{"compound": "RhSi₃P₃", "space_group": "R3m", "method": "HSE06", "theoretical E_gap [eV]": 1.06}
{"compound": "NaLi₃(SO₄)₂", "space_group": "P3̄", "method": "r2SCAN", "volume [Å^3/atom]": 10.5}